DFT results

compound	space group	method	linear birefringence	n
HfCuTlSe3	Cmcm	r2SCAN, of the electrons alone, at long wavelengths	0.469	3.292
Cu2CsI3	Cmcm	r2SCAN, of the electrons alone	0.077	2.049